Cd(OH)F in P212121 was studied in r²SCAN, where its atomic volume equals 11 Å³ per atom.

Within r²SCAN, ZrTi2AlH in P4/mmm is found to have an atomic volume of 15 Å³ per atom.

KMo3Se3 in P63/m was studied in r²SCAN+rVV10, where its atomic volume equals 23 Å³ per atom.

Within HSE06, LiBaInAs2 in Cccm is found to have an atomic volume of 26 Å³ per atom.